First-principles data

| Formula | Space group | System | Method | Density of states within about 0.2 eV of the Fermi level [states/eV per atom] | Mean Fermi velocity [10⁵ m/s] |
|---|---|---|---|---|---|
| SnHgSeTe | #25 | +4.5% uniaxial strain along [010], other dimensions held | LDA (VWN) | 0.215 | 5.876 |